First-principles data

transition state 4 for HF2⁻-mediated Si-N bond scission in Si(NH2)2(OH)-NHSiH3, a cluster model of SiN_x, in aqueous solution, 4 further explicit waters, etchant at 1 mol/L, associative path; at this point: Si-N breaks by ωB97M-V/SMD//B3LYP-D4 => WBI of the Si–N bond to the leaving group 0.20, IAO charge on the central Si atom 1.84 e, IAO charge on the leaving N -0.99 e
first transition state in the aqueous cleavage of the Si-N bond of Si(OSiH3)3-NHSiH3 (a cluster model of silicon oxynitride) by H3PO4 with H3O⁺, 3 further explicit waters, etchant at 1 mol/L, its parts already together, associative path; at this point: Si-O forms by ωB97M-V/SMD//B3LYP-D4 => WBI of the Si–N bond to the leaving group 0.52, IAO charge on the central Si atom 1.89 e, IAO charge on the leaving N -0.95 e, Wiberg index of the developing Si···O bond 0.17
fourth intermediate in the aqueous cleavage of the Si-N bond of Si(NH2)2(OH)-NHSiH3 (a cluster model of silicon nitride) by H3PO4, 3 further explicit waters, etchant at 1 mol/L, associative path; at this point: adduct by ωB97M-V/SMD//B3LYP-D4 => WBI of the Si–N bond to the leaving group 0.47, IAO charge on the central Si atom 1.75 e, IAO charge on the leaving N -0.94 e
first transition structure in the reaction where HF cleaves the Si–N bond of Si(OH)3–NHSiH3 (a molecular model of silicon nitride) in water, no further explicit waters, etchant at 1 mol/L, associative path; at this point: Si-F forms and H transfer by ωB97M-V/SMD//B3LYP-D4 => WBI of the Si–N bond to the leaving group 0.53, IAO charge on the central Si atom 1.93 e, IAO charge on the leaving N -0.97 e, Wiberg index of the developing Si···F bond 0.13
intermediate in the aqueous cleavage of the Si-N bond of Si(OSiH3)3-NHSiH3 (a cluster model of silicon oxynitride) by HF with HCl, 3 further explicit waters, etchant at 1 mol/L, its parts already together, associative path; at this point: adduct by ωB97M-V/SMD//B3LYP-D4 => WBI of the Si–N bond to the leaving group 0.44, IAO charge on the central Si atom 1.88 e, IAO charge on the leaving N -0.93 e, Wiberg bond order (WBO) of the new silicon–fluorine bond 0.49
second intermediate species in Si–N bond rupture through attack of H2F3⁻ on Si(NHSiH3)F2-NHSiH3 (a molecular model of silicon nitride) in aqueous medium, 3 further explicit waters, etchant at 1 mol/L, associative path; at this point: adduct by ωB97M-V/SMD//B3LYP-D4 => WBI of the Si–N bond to the leaving group 0.81, IAO charge on the central Si atom 1.94 e, IAO charge on the leaving N -1.19 e
third transition state in the aqueous cleavage of the Si-N bond of Si(CH3)2(NH2)-NHSiH3 (a cluster model of SiCN) by two HF, 3 further explicit waters, etchant at 1 mol/L, its parts already together, associative path; at this point: Si-N breaks by ωB97M-V/SMD//B3LYP-D4 => WBI of the Si–N bond to the leaving group 0.17, IAO charge on the central Si atom 1.70 e, IAO charge on the leaving N -1.00 e
TS-2 of aqueous HF2⁻ attack, with NH4⁺, cleaving the Si–N bond in Si(CH3)(NH2)2-NHSiH3, a SiCN cluster model, 3 further explicit waters, etchant at 1 mol/L, its parts already together, associative path; at this point: H transfer by ωB97M-V/SMD//B3LYP-D4 => WBI of the Si–N bond to the leaving group 0.80, IAO charge on the central Si atom 1.72 e, IAO charge on the leaving N -1.17 e
fourth intermediate in the aqueous cleavage of the Si-N bond of Si(CH3)(NH2)2-NHSiH3 (a cluster model of SiCN) by HF2⁻ with NH4⁺, 3 further explicit waters, etchant at 1 mol/L, its parts already together, associative path; at this point: adduct by ωB97M-V/SMD//B3LYP-D4 => WBI of the Si–N bond to the leaving group 0.45, IAO charge on the central Si atom 1.74 e, IAO charge on the leaving N -0.95 e
first activated complex in the rupture of the Si–N bond of SiF3–NHSiH3 (a cluster mimicking silicon nitride) by OH⁻ in aqueous medium, no further explicit waters, etchant at 1 mol/L, associative path; at this point: Si-O forms and H transfer by ωB97M-V/SMD//B3LYP-D4 => WBI of the Si–N bond to the leaving group 0.87, IAO charge on the central Si atom 2.04 e, IAO charge on the leaving N -1.25 e, Wiberg index of the developing Si···O bond 0.10
sixth transition state in the aqueous cleavage of the Si-N bond of Si(NH2)2(OH)-NHSiH3 (a cluster model of silicon nitride) by H3PO4, 6 further explicit waters, etchant at 1 mol/L, associative path; at this point: Si-N breaks by ωB97M-V/SMD//B3LYP-D4 => WBI of the Si–N bond to the leaving group 0.06, IAO charge on the central Si atom 1.82 e, IAO charge on the leaving N -1.02 e
fourth intermediate in the aqueous cleavage of the Si-N bond of Si(NH2)F2-N(SiH3)2 (a cluster model of silicon nitride) by HF with HCl, 3 further explicit waters, etchant at 1 mol/L, its parts already together, associative path; at this point: adduct by ωB97M-V/SMD//B3LYP-D4 => WBI of the Si–N bond to the leaving group 0.46, IAO charge on the central Si atom 1.91 e, IAO charge on the leaving N -1.08 e, Wiberg bond order (WBO) of the new silicon–oxygen bond 0.56
second transition state for breaking the Si-N bond between Si(NHSiH3)2(NH2) and NHSiH3 by the OH⁻ anion with the N(CH3)4⁺ cation in water, in a cluster model of silicon nitride, 3 further explicit waters, etchant at 1 mol/L, its parts already together, associative path; at this point: H transfer by ωB97M-V/SMD//B3LYP-D4 => WBI of the Si–N bond to the leaving group 0.45, IAO charge on the central Si atom 1.69 e, IAO charge on the leaving N -1.03 e
fifth transition state in the aqueous cleavage of the Si-N bond of Si(SiH3)2(NH2)-NHSiH3 (a cluster model of silicon-rich nitride) by water (helped by H3PO4), 3 further explicit waters, etchant at 1 mol/L, associative path; at this point: Si-O breaks by ωB97M-V/SMD//B3LYP-D4 => WBI of the Si–N bond to the leaving group 0.46, IAO charge on the central Si atom 0.99 e, IAO charge on the leaving N -0.92 e
intermediate in the aqueous cleavage of the Si-N bond of Si(OH)3-NHSiH3 (a cluster model of silicon nitride) by acid hydrolysis with H3O⁺, 1 further explicit water, etchant at 1 mol/L, associative path; at this point: adduct by ωB97M-V/SMD//B3LYP-D4 => WBI of the Si–N bond to the leaving group 0.46, IAO charge on the central Si atom 1.88 e, IAO charge on the leaving N -0.94 e
first transition structure in the reaction where HF cleaves the Si–N bond of Si(NH2)3–NH2 (a molecular model of silicon nitride) in water, 4 further explicit waters, etchant at 1 mol/L, associative path; at this point: Si-F forms by ωB97M-V/SMD//B3LYP-D4 => WBI of the Si–N bond to the leaving group 0.53, IAO charge on the central Si atom 1.75 e, IAO charge on the leaving N -0.78 e, Wiberg index of the developing Si···F bond 0.17